[transition-state theory on optB88-vdW//r2SCAN+rVV10] α-cristobalite SiO2(101) with 4.9 single silanols per nm², reaction Mo(CO)6 → Mo(CO)5* + CO, 1.63 nm² cell, gas at 10 Pa (remark: r2SCAN+rVV10 missed its lab check on sticking probabilities): Arrhenius activation energy of the reaction from the adsorbed state (250 °C) = 1.27 eV, log10 of the rate constant of the reaction from the adsorbed state in s⁻¹ (250 °C) = 0.7, log10 of the reverse rate constant in s⁻¹ (250 °C) = 6.3, log10 of the reaction probability per collision (250 °C) = -10.6
[HSE06-D3(BJ)//r2SCAN+rVV10] a-HfO2 with a surface OH coverage of 6.7 per nm², reaction C2H3O2* + H2O → AcOH + OH* at a full inhibitor layer of acetic acid (bound by AcOH + OH* → C2H3O2* + H2O; 6.7 per nm²), cell footprint 1.19 nm² (remark: r2SCAN+rVV10 missed its lab check on layers' densities and losses; one patch of a glass that a learned potential made): reaction energy (from the separated reactants to the adsorbed products) = 0.29 eV, reaction energy (from the separated reactants to the separated products) = 0.97 eV, desorption energy of the gaseous product = 0.68 eV
[r2SCAN+rVV10] clean TiN(100), reaction RuO4 → RuO3* + O* at a full inhibitor layer of 2,2,6,6-tetramethyl-3,5-heptanedione (enol) (bound by Hthd → C11H19O2* + ½ H2; 1.7 per nm²), cell footprint 1.78 nm² (remark: not checked against measurements; its electronic state is in doubt; other bonds change too): reaction energy (from the separated reactants to the adsorbed products) = -8.89 eV
[rev-vdW-DF2//r2SCAN+rVV10] clean (110) facet of W, reaction HfCp(NMe2)3 → Hf(C5H5)(NMe2)2* + NMe2* (HfCp(NMe2)3 = (cyclopentadienyl)tris(dimethylamido)hafnium) at a full inhibitor layer of (dimethylamino)dimethyl(octyl)silane (bound by SiMe2(nOct)(NMe2) → SiC11H26N* + CH3*; 1.3 per nm²), cell footprint 1.48 nm² (remark: not checked against measurements; an unconfirmed saddle; the inhibitors move aside, over an unknown barrier): transition-state energy (relative to the separated reactants) = 1.09 eV, activation barrier (from the adsorbed state) = 1.92 eV, shift of the transition-state energy by the inhibitor (inhibited less uninhibited surface, each at its best site) = 3.47 eV